First-principles data

## h-BN (space group P63/mmc), C on B's site next to N on B's site, at the measured lattice, charge 0, C1 symmetry
DFT-r2SCAN results
bond length C-N (the shortest at the defect): 1.282 Å
mean distance from N to 2 N neighbours (for the defect's N): 1.416 Å
net spin moment: 1 μB